Computed values

crystal	case	functional	remark	IR intensity per cell from the dynamic dipole normal to the surface [km/mol]
clean Ir(111)	band of the Ir-H stretch of IrH bonded to 9 Ir (one mode per cell) at the reacting site after the step GeH4 → GeH3* + H*, computational cell 1.0 nm² in area	rev-vdW-DF2	not checked against measurements; the product may have lower forms	0.3